formula & theory & interface energy [J/m²] \\
\hline
ErAs on AlN(000-1) & r²SCAN & 1.67 \\
Mo$_3$Ge on c-BN(001) & r²SCAN & 4.24 \\